Calculated properties

MgPt₂Co [C2/m] | SOGGA | density of states within about 0.4 eV of the Fermi level: 0.894 states/eV per atom | spin polarisation near the Fermi level: -51.00 % | largest spin moment on one atom: 1.778 μB
AlNiPt₂ [P4/mmm] | optB86b-vdW | density of states within about 0.4 eV of the Fermi level: 0.772 states/eV per atom | spin polarisation near the Fermi level: -16.19 % | largest spin moment on one atom: 0.396 μB